Simulation summary

wurtzite GaN (P63mc), Ge on Ga's site next to interstitial F, charge 0, Cs symmetry, local vibrational mode: the 8th highest of 8 found about its light atoms, in a phonon gap by DFT-r2SCAN (remark: further local modes may be missing) → fraction of the mode's kinetic energy localized on the defect's F atom 0.47, fractional contribution to the mode kinetic energy from a Ga neighbour 1.99 Å away from the F of the defect 0.09, fractional contribution to the mode kinetic energy from a Ga neighbour 2.00 Å away from the F of the defect 0.09, fractional contribution to the mode kinetic energy from a Ge neighbour 1.95 Å away from the F of the defect 0.09, squared amplitude of the normalised mass-weighted eigenvector on one N atom at a distance of 2.28 Å from the defect F 0.02, vibration angle of the defect's F atom with respect to the c-axis 16 deg
zinc blende InP (F-43m, cubic), complex of a C-for-P substitution and a Si-for-In substitution (C_P–Si_In), charge 0, C3v symmetry, local vibrational mode: the 3rd highest of 6 found about its light atoms, 2-fold degenerate by DFT-r2SCAN (remark: further local modes may be missing) → fraction of the mode's kinetic energy localized on the defect's Si atom 0.50, fraction of the mode's kinetic energy on a P atom 2.37 Å from the defect's Si atom (largest fraction among 3 such atoms) 0.15, mode KE fraction on one P at 2.37 Å from defect Si (2nd highest of 3 values) 0.13, kinetic energy fraction of the mode localised on the 3rd largest contributor of the 3 P neighbours at 2.37 Å from the defect Si 0.09, fraction of the mode's kinetic energy localized on the defect's C atom 0.04